Calculated properties

When alpha-rhombohedral boron is calculated with DFT-r2SCAN, the B 2p PDOS per atom integrated over occupied states is 2.3 and the centroid of the occupied B 2p PDOS (E_VBM = 0) is -5.66 eV. When HoCrBr₆ (No. 5) is calculated with r²SCAN+U+rVV10, the distance between the nearest chromium and bromine atoms is 2.52 Å and the distance between the nearest holmium and bromine atoms is 2.76 Å. We ran DFT-r2SCAN on Ir₂In₉ (No. 14) and found that its plasma frequency is 2.99 eV, its square root of the mean-square Fermi velocity is 5.29 ×10⁵ m/s, its ρλ is 31.9 ×10⁻¹⁶ Ω m², its smallest intraband plasma frequency is 2.33 eV, its plasma frequency along the direction where it is highest is 3.48 eV and its resistivity–mean free path product along the best axis is 25.5 ×10⁻¹⁶ Ω m². When PdF₄ (palladium tetrafluoride) (No. 43) is calculated with DFT-r2SCAN, the ratio of bulk to shear moduli (K/G) is 1.86, the speed of sound (longitudinal) is 3.75 km s⁻¹, the v_t is 2.10 km s⁻¹, the Debye velocity is 2.33 km s⁻¹, the Θ_D is 299 K and the minimum lattice thermal conductivity is 0.82 W/(m K). When CaCl2-type CaBr2 (Pnnm) is calculated with r²SCAN+rVV10, the elastic constant C44 is 11.5 GPa, the elastic constant C55 is 8.4 GPa and the elastic constant C66 is 27.0 GPa. When Hf₂CoPd (No. 12) is calculated with DFT-r2SCAN, the size of the spin moment per cobalt atom with spin-orbit interaction included is 0.75 μB. When SrRhPdSi2 (I-4m2) is calculated with DFT-r2SCAN, the DOS at E_F is 0.58 per eV per atom. When BaYbCo₄O₇ (No. 9) is calculated with DFT-HSE06, the computed E_g^dir is 2.00 eV. We ran DFT-r2SCAN on Pd₄Pt₅Ag₂ (No. 12) and found that its Pd 4d PDOS per atom integrated over occupied states is 9.3, its barycentre of the filled part of the Pd 4d band referenced to the Fermi energy is -2.40 eV, its Pt 5d PDOS per atom integrated over occupied states is 9.0, its barycentre of the filled part of the Pt 5d band referenced to the Fermi energy is -3.13 eV, its Ag 4d PDOS per atom integrated over occupied states is 9.8 and its barycentre of the filled part of the Ag 4d band referenced to the Fermi energy is -4.18 eV. We ran DFT-r2SCAN on Cu₂BeGeS₄ (No. 121) and found that its elastic constant C11 is 124 GPa, its elastic constant C12 is 70.0 GPa, its elastic constant C13 is 69.7 GPa, its elastic constant C33 is 130 GPa, its elastic constant C44 is 58.7 GPa and its elastic constant C66 is 58.7 GPa. We ran DFT-r2SCAN on Sr₈Rh₃TaO₁₆ (No. 82) and found that its Sr 4d contribution to N(E_F) in states per eV per Sr atom is 0.026, its Rh 4d contribution to N(E_F) in states per eV per Rh atom is 1.25, its Ta 5d contribution to N(E_F) in states per eV per Ta atom is 0.019 and its O 2p contribution to N(E_F) in states per eV per O atom is 0.15. We ran r²SCAN+rVV10 on CdPdH₂F₈ (No. 12) and found that its distance between the nearest hydrogen and fluorine atoms is 0.99 Å, its distance between the nearest palladium and fluorine atoms is 1.91 Å and its distance between the nearest cadmium and fluorine atoms is 2.23 Å. When C₁₀H₁₂Br₄N₂Pb (No. 12) is calculated with r²SCAN+rVV10, the elastic constant C44 is 4.2 GPa, the elastic constant C55 is 13.6 GPa, the elastic constant C66 is 5.3 GPa, the elastic constant C15 is -5.3 GPa, the elastic constant C25 is -5.2 GPa and the elastic constant C35 is -7.9 GPa. We ran DFT-r2SCAN on YAu₂Bi (No. 225) and found that its ε″ (interband, 3 eV) is 6.2 and its ε″ (interband, 5 eV) is 9.1. When Ta₃Fe₅B₂ (No. 127) is calculated with DFT-r2SCAN, the net spin moment is 0.04 μB/atom. We ran DFT-r2SCAN on Sc3Ru2Pd (P4/mmm) and found that its ε″ (interband, 0.5 eV) is 76, its ε″ (interband, 0.75 eV) is 34, its ε″ (interband, 1 eV) is 27, its ε″ (interband, 1.25 eV) is 23, its ε″ (interband, 1.5 eV) is 19 and its ε″ (interband, 2 eV) is 13.